Calculated properties

| Formula | Space group | Method | Remark | Mixing enthalpy with respect to R-3 Sc3YO6 and R-3 Sc3GaO6 [meV atom⁻¹] |
|---|---|---|---|---|
| GaYSc6O12 | R-3 | DFT-LDA | doubtful: it includes the strain energy of another functional's geometry | -20.56 |